r²SCAN gives an O atom (bonded to 2 In and 2 Zn; 3.40 Å from the defect) at interstitial H (charge -1; as a hydroxyl; nearest metals In at 2.2 Å, Zn at 2.3 Å, Zn at 2.3 Å, Zn at 2.5 Å and Zn at 2.8 Å) in amorphous In-Zn oxide (In:Zn = 1:1) (remark: not checked against measurements; a learned potential made the glass; it may ionize in a larger cell; metals trap two of the electrons, and in HSE06 such forms are almost never as stable as charge +1; without the cell's charged background, about 0.2 eV higher per unit of positive charge; with the core hole its sign may differ) an initial-state O 1s binding-energy shift (relative to its element's mean in the defect-free film) of 0.32 eV and an initial-state O 1s binding-energy shift (relative to the same atom without the defect) of -0.12 eV.
r²SCAN gives an O atom (bonded to 2 Ga and 1 Zn; 3.28 Å from the defect) at an O vacancy (charge +2; the missing O was bonded to 2 Ga and 1 Zn; nearest metals Zn at 2.5 Å, Ga at 2.9 Å, Ga at 2.9 Å, Zn at 2.9 Å and Ga at 3.1 Å) in amorphous Ga-Zn-O with Ga:Zn = 1:1 (remark: not checked against measurements; a learned potential made the glass; includes a lasting rearrangement of the glass; without the cell's charged background, about 0.2 eV higher per unit of positive charge; with the core hole its sign may differ) an initial-state O 1s binding-energy shift (relative to its element's mean in the defect-free film) of 0.49 eV and an initial-state O 1s binding-energy shift (relative to the same atom without the defect) of -0.05 eV.
r²SCAN gives an O atom (bonded to 3 Ga; 3.51 Å from the defect) at an O vacancy (charge 0; the missing O was bonded to 1 In and 2 Ga; nearest metals Ga at 1.4 Å, In at 1.7 Å, Ga at 2.6 Å, Ga at 3.5 Å and Ga at 3.5 Å) in amorphous In-Ga-O with In:Ga = 1:5 (remark: not checked against measurements; a learned potential made the glass; includes a lasting rearrangement of the glass; with the core hole its sign may differ) an initial-state O 1s binding-energy shift (relative to its element's mean in the defect-free film) of 0.30 eV and an initial-state O 1s binding-energy shift (relative to the same atom without the defect) of -0.01 eV.